First-principles data

4H-carborundum (P6_3mc), Na_Si defect, 4H polytype, quasi-cubic (k) Si site, charge -3, no free-carrier scattering, averaged over directions; PBEsol (partly with r²SCAN force constants) + T-matrix and Boltzmann transport (remark: the same calculation in r2SCAN missed its lab check on dopants that give free carriers; the defect's scattering is probably a little low; from a small supercell, whose images affect the defect strongly); kL (300 K, defect conc. 1e17 cm⁻³): 424 W/(m K); κph (T = 300 K, n_def = 1 × 10¹⁸ cm⁻³): 415 W/(m K); phonon thermal conductivity at 300 K and a defect density of 1 × 10¹⁹ cm⁻³: 355 W/(m K); phononic thermal conductivity at 300 K with 1 × 10²⁰ defects per cubic centimeter: 211 W/(m K); lattice part of the thermal conductivity at 300 K with 1 × 10²¹ defects per cm³: 90.7 W/(m K)